{"compound": "La1 O6 Sr2 Ta1", "space_group": "R-3, #148", "method": "DFT-r2SCAN", "ΔHf [eV/atom]": -3.40}
{"compound": "Hf4ZnGaN2", "space_group": "P-6m2", "system": "+1% uniaxial strain along [11-20]", "method": "DFT-r2SCAN", "average strain perpendicular to the loading direction [%]": -0.255}
{"compound": "Au1 Cu7", "space_group": "P-6m2, #187", "method": "DFT-r2SCAN", "ΔHf [eV/atom]": 0.01}
{"compound": "Ba1 Ir1 Na2 O4", "space_group": "I-4m2, #119", "method": "DFT-HSE06", "largest atomic spin magnetic moment [Bohr magnetons]": 1.715}
{"compound": "F6 Ge1 Zn1", "space_group": "P-31c, #163", "method": "DFT-HSE06", "conduction-band effective mass [m0]": 0.50}
{"compound": "Co4 Ir3 Rh1", "space_group": "P4mm, #99", "method": "MACE-MPA-0 (machine-learned potential)", "ΔHf [eV/atom]": 0.05}
{"compound": "Ba1 Cl6 Ni1", "space_group": "R-3m, #166", "system": "at 2 gigapascals", "method": "DFT-r2SCAN", "length of lattice vector a [angstrom]": 9.046, "cell parameter along the c axis [angstrom]": 7.757, "crystal density [g/cc]": 3.704, "avg. NN distance rNN [angstrom]": 2.337, "smallest first-neighbour distance of barium [angstrom]": 3.157, "longest Ba–X distance (X = first-shell neighbor) [angstrom]": 3.878}
{"compound": "RbLiHfF6", "space_group": "P312", "method": "DFT-r2SCAN", "conduction-band effective mass [m0]": 0.63}
{"compound": "S1 Se2 Sn2 Zn1", "space_group": "Cmc2_1, #36", "method": "GW (G0W0@r2SCAN)", "theoretical band gap [eV]": 2.04}
{"compound": "C26H10F2N4S2", "space_group": "P-1, #2", "system": "at 3 gigapascals", "method": "HSE06+D3", "theoretical band gap [eV]": 0.90}
{"compound": "Au1 Sn1 Zn2", "space_group": "P4/mmm, #123", "system": "at the lattice parameters of AuZn2Ag", "method": "PET-MAD-S 1.6 (machine-learned potential)", "C11 [GPa]": 157.2, "C12 [GPa]": 180.8, "C13 [GPa]": 145.6, "C33 [GPa]": 124.8, "C44 [GPa]": 4.84}
{"compound": "AlB2N3", "space_group": "P63/m", "method": "r2SCAN+SOC", "remark": "doubtful: it includes the strain energy of another functional's geometry", "ΔHf [eV/atom]": -1.15}
{"compound": "Co2 Ni1 Pd2", "space_group": "I4mm, #107", "method": "DFT (LDA)", "volume per atom [Å³ per atom]": 11.8}
{"compound": "C1 In1 N1 Nb1", "space_group": "P-6m2, #187", "method": "DFT-r2SCAN", "ΔHf [eV/atom]": 0.00}
{"compound": "Cu8 Nb1", "space_group": "I4/mmm, #139", "method": "DFT-r2SCAN", "DOS within ~0.2 eV of EF [states/eV per atom]": 0.638}
{"compound": "Cu2 Fe1 Ni1 Zr8", "space_group": "P422, #89", "method": "DFT-r2SCAN", "volume per atom [Å³ per atom]": 18.7}